Computed values

r²SCAN run on Ag₃Mo₃O₉(AsO₄) [P1̄, triclinic] finished: ΔE_hull = 0.0 meV atom⁻¹, E_coh per atom = 4.81 eV atom⁻¹, D_calc = 5.52 g/cc